compound	system	theory	remark	result
hydroxylated m-HfO<sub>2</sub>(-111) with 2.3 terminal and 2.3 bridging OH groups per nm²	band of the bend of OH bonded to Hf (one mode per cell) at the reacting site before the step O-H* + RuCp2 → O-Ru(C5H5)* + CpH, 1.3 nm² cell	r2SCAN+rVV10	not checked against measurements	IR intensity per cell with the field normal to the surface 22 km/mol
amorphous Ga-Zn oxide (Ga:Zn = 1:2)	O atom (bonded to 1 Ga and 2 Zn; 3.51 Å from the defect) at an O vacancy holding two H (charge +2; as one H on metal and a hydroxyl; the missing O was bonded to 1 Ga and 3 Zn; nearest metals Zn at 1.7 Å, Zn at 2.0 Å, Zn at 2.9 Å, Ga at 3.0 Å and Zn at 3.1 Å)	LAK on r2SCAN geometries	such values missed their lab check; a learned potential made the glass; includes a lasting rearrangement of the glass	NQCC C_Q for ¹⁷O 5.08 MHz
the reaction CH2C(O)CHC(C)O* → CH2C(O)CHCO* + C* on Rh(100)	-	rev-vdW-DF2	this method missed its lab check	forward barrier E<sub>a</sub>,fwd, referenced to the adsorbed reactant 0.89 eV
H-passivated Si(111) (one H per top Si) with 3.5 per nm² of supplementary H	recoil ejection of H from the surface, kick along the outward normal to the H atom, which has 1 H-Si bond to the surface and is outermost, 1.15 nm² cell at 0 K, one trajectory after a recoil of 4.112 eV	r2SCAN molecular dynamics	-	kinetic energy of H along the surface normal at t = 1.98 fs 3.28 eV; kinetic energy of H along the surface normal at t = 4.35 fs 1.88 eV; kinetic energy of H along the surface normal at t = 7.54 fs 0.86 eV; kinetic energy of H along the surface normal at t = 11.76 fs 0.44 eV; kinetic energy of H along the surface normal at t = 18.93 fs 0.22 eV